Computed values

| formula | space group | system | expt. | theory | result |
|---|---|---|---|---|---|
| HfSi5N8 | I-4, no. 82 | - | - | PET-MAD-S 1.6 (machine-learned potential) | lowest ω_opt(Γ) (< 0 if imaginary) 98.08 cm⁻¹ |
| Al2In3N4Sb | Cm, no. 8 | - | - | r2SCAN meta-GGA | lowest ω_opt(Γ) (< 0 if imaginary) 67.27 cm⁻¹ |
| spinel CdY2S4 | - | biaxial ε_∥ = -1.5%, (001) plane | - | r2SCAN meta-GGA | lowest ω_opt(Γ) (< 0 if imaginary) 57.63 cm⁻¹; direction-averaged optical dielectric constant 5.556; isotropically averaged refractive index n(λ → ∞) 2.357 |
| WTaCN | R3m, no. 160 | - | - | SevenNet-0 (machine-learned potential) | lowest ω_opt(Γ) (< 0 if imaginary) 78.09 cm⁻¹ |
| SiGe | Pmma | -1% biaxial strain in the (001) plane | - | GFN1-xTB (tight binding) | lowest ω_opt(Γ) (< 0 if imaginary) 81.51 cm⁻¹ |
| In2CuAgNi4 | Pm, no. 6 | - | - | PET-OMat-S (machine-learned potential) | lowest ω_opt(Γ) (< 0 if imaginary) 56.12 cm⁻¹ |
| Ag5LaBa2Te6 | C2/m, no. 12 | - | - | MACE-MPA-0 (machine-learned potential) | lowest ω_opt(Γ) (< 0 if imaginary) 19.46 cm⁻¹ |
| TiSi (titanium monosilicide) | Cmmm, no. 65 | - | - | DFT (PBEsol) | lowest ω_opt(Γ) (< 0 if imaginary) 144.3 cm⁻¹ |
| 2H delafossite copper gallium oxide | - | -1.5% (0001) biaxial strain, out-of-plane dimension fixed | - | WC | lowest ω_opt(Γ) (< 0 if imaginary) 39.88 cm⁻¹ |
| HfMoO4 | P21 | - | - | PET-OMat-S (machine-learned potential) | lowest ω_opt(Γ) (< 0 if imaginary) 100.7 cm⁻¹ |
| B3N2As | C2/m, no. 12 | - | - | GFN1-xTB (tight binding) | lowest ω_opt(Γ) (< 0 if imaginary) 129.1 cm⁻¹ |
| half-Heusler yttrium platinum bismuthide | - | [111] axis strained uniaxially by -1% | - | PET-MAD-S 1.6+D3(BJ) (machine-learned potential) | lowest ω_opt(Γ) (< 0 if imaginary) 114.5 cm⁻¹ |
| MgSiN2 (magnesium silicon nitride) | P3m1, no. 156 | - | - | PET-OMat-S (machine-learned potential) | lowest ω_opt(Γ) (< 0 if imaginary) 204.7 cm⁻¹ |
| BAs (boron arsenide) | - | 2D sheet | - | RPBE | lowest ω_opt(Γ) (< 0 if imaginary) 135.7 cm⁻¹ |
| BaC2 | I4/mmm | on the lattice of SrC2 | - | DFT (PBE) | lowest ω_opt(Γ) (< 0 if imaginary) 118.7 cm⁻¹; direction-averaged optical dielectric constant 3.939 |
| CaSrPCl | Pmmm, no. 47 | keeping the SrCaPBr lattice | - | WC | lowest ω_opt(Γ) (< 0 if imaginary) 82.18 cm⁻¹ |
| AlB2-type yttrium diboride | P6/mmm, no. 191 | biaxial ε_∥ = +1.6%, (0001) plane | - | DFT (PBEsol) | lowest ω_opt(Γ) (< 0 if imaginary) 354.7 cm⁻¹ |
| WMo2 | P-3m1 | - | - | r2SCAN meta-GGA | lowest ω_opt(Γ) (< 0 if imaginary) 182.3 cm⁻¹ |
| V3NbSi3Ge | Pm, no. 6 | - | - | PET-OMat-S (machine-learned potential) | lowest ω_opt(Γ) (< 0 if imaginary) 97.96 cm⁻¹ |
| HfSSe | P3m1, no. 156 | - | HfSSe (CdI2 type, P-3m1): electronic permittivity 9.8 (in the basal plane, 298 K, infrared reflectance) | PBE+D3(BJ) | lowest ω_opt(Γ) (< 0 if imaginary) 107.1 cm⁻¹; direction-averaged optical dielectric constant 11.08 |
| SnPbSr2O6 | I4/m, no. 87 | - | - | DFT (PBE) | lowest ω_opt(Γ) (< 0 if imaginary) -111.2 cm⁻¹ |
| SrAg2O2 | I41/amd | - | - | r2SCAN meta-GGA | lowest ω_opt(Γ) (< 0 if imaginary) 33.18 cm⁻¹ |
| Al2BiLuO6 | Fm-3m, no. 225 | - | - | DFT (PBE) | lowest ω_opt(Γ) (< 0 if imaginary) -289.2 cm⁻¹ |
| ordered Sc0.5Ga0.5N | P3m1, no. 156 | - | - | DFT (PBEsol) | lowest ω_opt(Γ) (< 0 if imaginary) 144.8 cm⁻¹ |
| C (carbon) | Fd-3m, no. 227 | [001] axis strained uniaxially by +1.5% | unstrained C (diamond, Fd-3m): electronic permittivity 5.85 (square of refractive index), refractive index 2.418 (at 589 nm, mean value); unstrained C (graphite, P63/mmc): size of the birefringence 0.5 (single crystal) | DFT (PBE) | lowest ω_opt(Γ) (< 0 if imaginary) 1268 cm⁻¹; direction-averaged optical dielectric constant 5.879; isotropically averaged refractive index n(λ → ∞) 2.425; birefringence (n_e − n_o) 0.037 |
| NiAl (nickel monoaluminide) | R-3m, no. 166 | biaxial ε_∥ = -0.8%, (0001) plane | - | DFT (PBE) | lowest ω_opt(Γ) (< 0 if imaginary) 191.6 cm⁻¹ |
| Cu2LiNaSe2 | Immm, no. 71 | - | - | DFT (PBEsol) | lowest ω_opt(Γ) (< 0 if imaginary) -28.60 cm⁻¹ |
| IrVNbHfO8 | Pmmm, no. 47 | - | - | PET-OMat-S (machine-learned potential) | lowest ω_opt(Γ) (< 0 if imaginary) -103.4 cm⁻¹ |
| PtHfSe4 | P2/m, no. 10 | - | - | PET-MAD-S 1.6+D3(BJ) (machine-learned potential) | lowest ω_opt(Γ) (< 0 if imaginary) -49.13 cm⁻¹ |
| CrSi2 (chromium disilicide) | P6422, no. 181 | biaxial ε_∥ = -0.75%, (0001) plane | - | DFT (PBEsol) | lowest ω_opt(Γ) (< 0 if imaginary) 207.7 cm⁻¹ |
| MoSe2 | - | sheet | - | DFT (PBEsol) | lowest ω_opt(Γ) (< 0 if imaginary) 167.5 cm⁻¹ |
| L10 ZnPt | - | external pressure of 9 GPa | - | DFT (PBE) | lowest ω_opt(Γ) (< 0 if imaginary) 167.5 cm⁻¹ |